r2SCAN+D3(BJ) gives AlNbAs2I2 in P2/m, monoclinic a mean distance d_avg of the 3 nearest atoms from the I site of 2.930 angstrom.
GGA-PBEsol predicts that LiScN2I2 in P21/c has a mean distance d_avg of the 3 nearest atoms from the I site of 2.911 angstrom.
r2SCAN+D3(BJ) predicts that CuGaI4 in P2/m, monoclinic has a mean distance d_avg of the 3 nearest atoms from the I site of 2.816 angstrom.